DFT results

Q: What does HSE06-D3(BJ)//r²SCAN+rVV10 give for the reaction SiCl2(g) + H* → SiHCl2* (insertion in a surface bond) at a surface Si atom on H/Si(001)-(2×1) with ε∥ = −1.5% (surface cell area 2.29 nm²) (remark: not checked against measurements)?
A: The E_ads of the unreacted molecule (negative = bound) is -0.91 eV and the energy change on going from the separated reactants to the product is -2.17 eV.

Task: estimate the RPBE//r²SCAN+rVV10 result for the etch step (*O)SiF3 + HF(g) → *OH + SiF4(g) (HF breaking the last Si-O back bond; once the site has reacted with 2 HF) on hydroxylated (101) surface of α-cristobalite SiO2 with 4.9 single silanol groups nm⁻² (surface unit cell of 1.63 nm²) (remark: not checked against measurements).
Answer: adsorption energy E_ads prior to reaction, with negative values for exothermic adsorption -0.38 eV, energy of the separated products relative to the separated reactants -0.47 eV, minimum ΔE_rxn over the sites sampled (separated reactants → separated products) -0.52 eV, E(adsorbed products) − E(separated reactants) -0.23 eV and energy change on desorption of the gaseous product -0.24 eV